Computed values

Q: What does ωB97M(2)//PBE0-D3(BJ) give for the gas-phase reaction Li(OMe) → LiH + HCHO (remark: not checked against measurements)?
A: The enthalpy of reaction at 298 K is 226.1 kJ mol⁻¹.

Q: What does PBE0-D3(BJ)//ωB97X-D3(BJ) give for the gas-phase reaction Ru(chd)(CO)2 + HOSiH2OSiH2OH → RuH(OSiH2OSiH2OH)(chd)(CO)2 (second reactant: a molecular model of a pair of neighbouring silanols; surface modeled: silica; chd: 1,3-cyclohexadiene) (remark: not checked against measurements; the new group bends back onto the metal, which a surface may not allow)?
A: The ΔH_rxn at 298 K is -32.8 kJ mol⁻¹.

Task: estimate the r2SCAN-D4//ωB97X-D3(BJ) result for the protolytic ligand substitution of TiF4(g) with HN(CH3)2(g) that produces Ti(N(CH3)2)F3(g) and releases HF(g) (remark: the same calculation in ωB97M-V missed its lab check on transition metals' reaction enthalpies).
Answer: ΔH_rxn at 298 K 73.4 kJ mol⁻¹

Q: What does r2SCAN-D4//ωB97X-D3(BJ) give for the gas-phase ligand exchange BCl3 + BH3 → BHCl2 + BH2Cl (remark: not checked against measurements)?
A: The ΔH_rxn at 298 K is -25.9 kJ mol⁻¹.

Task: estimate the PBE0-D3(BJ)//ωB97X-D3(BJ) result for the gas-phase ligand exchange Pt(MeCp)(CH3)3 + Al(CH3)3 → Pt(CH3)4 + Al(MeCp)(CH3)2 (remark: not checked against measurements).
Answer: ΔH_rxn at 298 K 123.4 kJ mol⁻¹

Q: What does CCSD(T)//PBE0-D3(BJ) give for the gas-phase reaction Rh(iPr-amd)(C2H4)2 + NH3 → Rh(NH2)(C2H4)2 + HiPr-amd (iPr-amd: N,N'-diisopropylacetamidinato) (remark: not checked against measurements)?
A: The enthalpy of reaction at 298 K is 136.2 kJ mol⁻¹.

Task: estimate the r2SCAN-D4//PBE0-D3(BJ) result for the gas-phase reaction Ti(OtBu)4 + HF → TiF(OtBu)3 + tBuOH (remark: not checked against measurements).
Answer: enthalpy of reaction at 298 K -44.5 kJ mol⁻¹

Q: What does PBE0-D3(BJ) give for the gas-phase reaction RhHCl2 → RhCl + HCl (remark: not checked against measurements; a ground state's spin is unsure; spin-orbit coupling is treated only roughly)?
A: The enthalpy of reaction at 298 K is 118.3 kJ mol⁻¹ and the ΔrS(298 K, 1 bar) is 122 J/(mol K).

Q: What does ωB97M-V//PBE0-D3(BJ) give for the gas-phase reaction BiH2(nPr) → BiH + C3H8 (remark: not checked against measurements; spin-orbit coupling is treated only roughly)?
A: The enthalpy of reaction at 298 K is -25.8 kJ mol⁻¹, the ΔG_r at 298 K and 1 bar is -64 kJ mol⁻¹, the ΔG_r at 500 K and 1 bar is -91 kJ mol⁻¹ and the ΔG_r at 700 K and 1 bar is -116 kJ mol⁻¹.

Q: What does PBE0-D3(BJ)//ωB97X-D3(BJ) give for the gas-phase protolysis Al(CH3)3 + HCl → Al(CH3)2Cl + CH4?
A: The ΔH_rxn at 298 K is -173.3 kJ mol⁻¹.

Task: estimate the r2SCAN-D4//ωB97X-D3(BJ) result for the gas-phase protolysis Mo(CH2CHCH2)Cp(CO)2 + HCOOH → Mo(CH2CHCH2)(HCOO)(CO)2 + CpH (remark: the same calculation in ωB97M-V missed its lab check on transition metals' reaction enthalpies).
Answer: ΔH_rxn at 298 K 93.6 kJ mol⁻¹

Task: estimate the PBE0-D3(BJ)//ωB97X-D3(BJ) result for the gas-phase ligand exchange Pt(acac)2 + Si2H6 → PtH(acac) + CH3C(O)CHC(CH3)OSiH2SiH3 (acac: acetylacetonate) (remark: not checked against measurements).
Answer: ΔH_rxn at 298 K 134.0 kJ mol⁻¹